Computed values

## TaSi (tantalum silicide) in Cmmm
DFT (PBEsol) results
volume: 15.4 Å³ per atom

## Pt2Si3 (platinum silicide) in P63/mmc, +1.6% biaxial strain in the (0001) plane
DFT (PBE) results
density of states within about 0.2 eV of the Fermi level: 0.317 states/eV per atom
energy relative to the unstrained cell: 7.951 meV/atom
mean in-plane stress, positive in tension: 4.773 GPa